Formula	Space group	Case	Method	Remark	Result
ordered Ge₀.₅Si₂.₅N₄	No. 166	ε_biax = -1.5% in the (0001) plane	PBEsol	without LO-TO splitting	highest optical phonon frequency at Γ 966 cm-1
Ba₂ScTaO₆	No. 123	ε_biax = -2.4% in the (001) plane	PBE	-	average volume per atom 14 Å³ per atom
Zn2SnGeO6	C2/m	-2% uniaxial strain along [001]	PBEsol	-	energy relative to the unstrained structure 3.680 meV atom⁻¹; longitudinal stress in uniaxial tension (+) or compression (−) -4.946 GPa
In₄GaAl₂P₇	No. 160	-3% strain applied along the [0001] axis	PBEsol	-	harmonic mean of the directional hole effective masses 0.221 mₑ; energy relative to the unstrained structure 8.186 meV atom⁻¹; longitudinal stress in uniaxial tension (+) or compression (−) -3.700 GPa